[optB86b-vdW] MoReS4 (Cm), free-standing 2D crystal, 1 layer: work function = 4.7 eV
[DFT (PBEsol)] MgCdS2 (R3m), (11-20) surface, 4.1 Å film: surface energy = 0.5 J/m2
[r²SCAN0] InGa5PSb5 (Pmm2), Si dopant on a Ga site (site 1 of 5), 10% Si (remark: doubtful): net spin moment of the cell = 0.000 μB, largest spin moment on one atom = 0.000 μB
[DFT (PBEsol)] SnS2 (Fd-3m), neutral S vacancy, 24-atom cell, S-rich: defect formation energy = 1.6 eV
[DFT (PBE)] Sn3Ge4Si2C (Cm): volume = 24 Å³/atom
[DFT (PBEsol)] Ga2BAl3As6 (P31m): energy of formation = -0.3 eV/atom
[MACE-MPA-0 (machine-learned potential)] manganese disulphide(001) (Pa-3), 5.4 Å film: surface energy = 0.7 J/m2
[HSE06 hybrid DFT] Sn3Ge2SiN8 (Imm2), Bi dopant on a Ge site, 1 in 4 (remark: doubtful): net spin moment of the cell = 0.496 μB, largest spin moment on one atom = 0.093 μB
[DFT (PBE)] In2MnFeO6 (P-6m2) (remark: not the ground state): density of states within about 0.4 eV of the Fermi level = 0.200 states/eV per atom, spin polarisation near the Fermi level = -9.35 %, largest spin moment on one atom = 3.652 μB
[SevenNet-l3i5 (machine-learned potential)] MnB2 (P6/mmm), Ti substituting for Mn, 1 in 8 (remark: not the ground state): substitution energy = -2.1 eV
[DFT (PBEsol)] magnesium metastannate(001) (C2/m), 12.0 Å film: surface energy = 0.9 J/m2
[MS2] Mg3SSe2(11-20) (P3m1), 8.3 Å film: calculated band gap = 3.4 eV
[PBE+D3(BJ)] TaWSe4 (C2/m), sheet, 1 layer: density of states within about 0.2 eV of the Fermi level = 0.566 states/eV per atom
[DFT (PBEsol)] C4Si (R-3m), neutral C-on-Si antisite, 70-atom cell, C-rich: defect formation energy = 1.7 eV
[DFT (PBE)] InGa3As4(010) (Cm), 8.3 Å film: surface energy = 0.4 J/m2
[DFT (PBEsol)] ScAl2GaO6 (R3): energy of mixing from Sc3GaO6 and Al3GaO6 in the R3 structure = 22.20 meV/atom
[vdW-DF2] CaCdS2O8(010) (Amm2), 10.4 Å film (remark: doubtful: it includes the strain energy of another functional's geometry): surface energy = 0.4 J/m2
[WC] BiCu(11-20) (P63/mmc), 4.4 Å film: surface energy = 0.7 J/m2
[r2SCAN meta-GGA] TaNbRu6 (C2/m): density of states within about 0.4 eV of the Fermi level = 0.991 states/eV per atom
[DFT (PBEsol)] GaAlN2(11-20) (R-3m), 4.4 Å film: mean distance to the nearest neighbour = 2.006 Å, distance between the film's outermost nuclei = 2.953 Å, shortest distance between two atoms = 1.962 Å
[MACE-MPA-0+D3(BJ) (machine-learned potential)] HfZrSi2O8 (I-4m2), neutral O vacancy defect (site 2 of 2), 36-atom cell, from the pure elements: defect formation energy = 5.8 eV
[DFT-LDA] Tl2PbSnTe4(100) (C2/m), 22.2 Å film: density of states within about 0.2 eV of the Fermi level = 0.605 states/eV per atom
[PET-OMat-S (machine-learned potential)] GeSi2N4 (Pm), Fe dopant on a Si site (site 1 of 4), 1 in 8: substitution energy = 4.9 eV
[r2SCAN meta-GGA] L12 Fe3Pd(111), 8.6 Å film (remark: doubtful: it includes the strain energy of another functional's geometry): surface energy = 2.0 J/m2